| compound | method | remark | base-10 logarithm of the desorption rate constant in s⁻¹ at 200 °C | base-10 logarithm of the desorption rate constant in s⁻¹ at 300 °C | base-10 logarithm of the desorption rate constant in s⁻¹ at 400 °C |
|---|---|---|---|---|---|
| NO adsorbed on the Al-terminated RuAl(100) surface | detailed balance with unit sticking on r²SCAN+rVV10//rev-vdW-DF2 | the same calculation in rev-vdW-DF2 missed its lab check on binding energies | -16.5 | -10.6 | -6.6 |